Simulation summary

| Formula | Space group | Case | Method | Result |
|---|---|---|---|---|
| InGa4AlSb6 | P3m1 | -1.5% uniaxial strain along [11-20] | SOGGA | E_strain 1.401 meV/atom; uniaxial tensile stress (negative in compression) -1.069 GPa |
| GaAl2N3 | P63mc | +0.5% biaxial strain in the (0001) plane | DFT (PBEsol) | E_strain 0.701 meV/atom; mean in-plane normal stress in the tension-positive convention 2.207 GPa |